{"compound": "freestanding (001)-oriented monoclinic ZrO2 (P21/c) thin film with a thickness of 6 cation layers", "system": "1 O removed per 27 Å² of each surface, with 2 Cl added in place of each", "method": "r2SCAN+rVV10", "remark": "not checked against measurements", "mean bond length of Cl bound to 1 cation (at the surface) [Å]": 2.40, "mean Bader charge of Cl bound to 1 cation (at the surface) [e]": -0.64, "mean bond length of Cl bound to 2 cations (at the surface) [Å]": 2.64, "mean Bader charge of Cl bound to 2 cations (at the surface) [e]": -0.67, "mean bond length of O bound to 3 cations (at the surface) [Å]": 2.11, "mean Bader charge of O bound to 3 cations (at the surface) [e]": -1.28}